| Crystal | System | Method | Remark | 0 K thermochemical limit for the reaction [eV] |
|---|---|---|---|---|
| reaction SeOF3(g) + e⁻ → SeOF2⁺(g) + F⁻(g) + e⁻ | - | ωB97M-V//ωB97X-D3(BJ) | not checked against measurements | 9.29 |
| gas-phase dissociative electron attachment e⁻ + Zr(NH2)2(NMe2)2 → Zr(NH2)(NMe2)2⁻ + NH2 | - | PBE0-D3(BJ)//ωB97X-D3(BJ) | not checked against measurements | 4.08 |
| the gas-phase ion-pair formation e⁻ + HfCl4(PMe3) → HfCl3(PMe3)⁺ + Cl⁻ + e⁻ | - | r2SCAN-D4//ωB97X-D3(BJ) | not checked against measurements | 6.98 |
| dissociative electron attachment to gas-phase V(NH2)4 producing V(NH2)3⁻ and NH2 | - | CCSD(T)//ωB97X-D3(BJ) | not checked against measurements; some of this molecule's thresholds have a large triples correction | 2.98 |
| gas-phase ion-pair formation e⁻ + NsBu2 → CH3CHNCH(CH3)CH2CH3⁺ + C2H5⁻ + e⁻ | parent molecule: di-sec-butylaminyl radical | r2SCAN-D4//ωB97X-D3(BJ) | not checked against measurements | 9.27 |
| the gas-phase dissociative electron attachment e⁻ + Li(Me-amd) → Li⁻ + Me-amd | Me-amd: N,N'-dimethylacetamidinato | ωB97M-V//ωB97X-D3(BJ) | not checked against measurements | 3.33 |
| the gas-phase dissociative ionization e⁻ + Si(CF3)Cl3 → SiCl3⁺ + CF3 + 2 e⁻ | - | r2SCAN-D4//ωB97X-D3(BJ) | not checked against measurements | 11.26 |
| gas-phase ion-pair formation e⁻ + HfCp(NMe2)2 → Hf(NMe2)2⁺ + Cp⁻ + e⁻ | - | B2GP-PLYP-D3(BJ)//ωB97X-D3(BJ) | not checked against measurements | 8.19 |
| gas-phase reaction e + WOCl4(C2H4) → C2H4⁺ + WOCl4 + 2e | - | r2SCAN-D4//ωB97X-D3(BJ) | not checked against measurements | 10.40 |
| the gas-phase dissociative ionization e⁻ + BH2Me → BH2⁺ + CH3 + 2 e⁻ | - | B2GP-PLYP-D3(BJ)//ωB97X-D3(BJ) | not checked against measurements | 12.60 |
| gas-phase dissociative electron attachment e⁻ + SiCl2(OSiMe3) → SiCl(OSiMe3)⁻ + Cl | - | B2GP-PLYP-D3(BJ)//ωB97X-D3(BJ) | not checked against measurements | 2.29 |
| the gas-phase dissociative ionization e⁻ + BiF3 → BiF2 + F⁺ + 2 e⁻ | - | CCSD(T)//ωB97X-D3(BJ) | not checked against measurements | 21.79 |
| the gas-phase dissociative ionization e⁻ + GeMe2Et → GeMe2 + C2H5⁺ + 2 e⁻ | - | PBE0-D3(BJ)//ωB97X-D3(BJ) | not checked against measurements; a structure keeps a stray imaginary mode | 10.10 |
| gas-phase dipolar dissociation e⁻ + BH2(PH3) → BH2⁻ + PH3⁺ + e⁻ | - | B2GP-PLYP-D3(BJ)//ωB97X-D3(BJ) | not checked against measurements; a ground state's spin is unsure | 11.01 |
| the gas-phase dissociative ionization e⁻ + RuBr(CO)4 → Ru(CO)4⁺ + Br + 2 e⁻ | - | ωB97M-V//ωB97X-D3(BJ) | not checked against measurements; far from the other functionals | 9.56 |
| gas-phase ion-pair formation e⁻ + Se(tBu)Cl → SeCl⁻ + tBu⁺ + e⁻ | - | B2GP-PLYP-D3(BJ)//ωB97X-D3(BJ) | not checked against measurements | 6.86 |
| the gas-phase dissociative electron attachment e⁻ + TiCl2(NMe2) → TiCl(NMe2) + Cl⁻ | - | PBE0-D3(BJ)//ωB97X-D3(BJ) | not checked against measurements | 1.33 |
| gas-phase dissociative electron attachment e⁻ + SnMe3(O2CH) → SnMe2(O2CH)⁻ + CH3 | - | PBE0-D3(BJ)//ωB97X-D3(BJ) | not checked against measurements | 0.67 |
| gas-phase dissociative ionization e⁻ + SiCpH2 → SiCpH + H⁺ + 2 e⁻ | - | B2GP-PLYP-D3(BJ)//ωB97X-D3(BJ) | not checked against measurements | 15.72 |
| gas-phase dissociative electron attachment e⁻ + EtCHO → CH2CHO + CH3⁻ | parent molecule: propanal | CCSD(T)//ωB97X-D3(BJ) | not checked against measurements | 3.48 |
| the gas-phase dissociative electron attachment e⁻ + TaHF2 → TaF2 + H⁻ | - | CCSD(T)//ωB97X-D3(BJ) | not checked against measurements; a ground state's spin is unsure | 2.41 |
| gas-phase dissociative electron attachment e⁻ + Rh(Me-amd)(cod) → Rh(Me-amd)⁻ + cod | Me-amd: N,N'-dimethylacetamidinato, cod: 1,5-cyclooctadiene | ωB97M-V//ωB97X-D3(BJ) | not checked against measurements; a ground state's spin is unsure | 3.28 |
| the gas-phase dissociative electron attachment e⁻ + Si(iPr)Cl3 → Si(iPr)Cl2⁻ + Cl | - | r2SCAN-D4//ωB97X-D3(BJ) | not checked against measurements | 2.65 |
| gas-phase reaction e + AlCl2(SH) → SH⁺ + AlCl2 + 2e | - | PBE0-D3(BJ)//ωB97X-D3(BJ) | not checked against measurements | 14.23 |